In4AlP3Bi2 in I-4m2, no. 119 by vdW-DF2 → shear modulus (Hill average) 17.25 GPa, Young's modulus (Hill average) 44.66 GPa, elastic constant C11 59.25 GPa, elastic constant C12 23.81 GPa, elastic constant C13 27.22 GPa, elastic constant C33 50.85 GPa
In3GaAsSb3 in R3m, +0.8% biaxial strain in the (10-10) plane by GGA-PBEsol → volume 31.8 Å³/atom